Task: estimate the DFT (PBEsol) result for Al2GeLaZn (I4mm).
Answer: density of states within about 0.4 eV of the Fermi level 0.445 states/eV per atom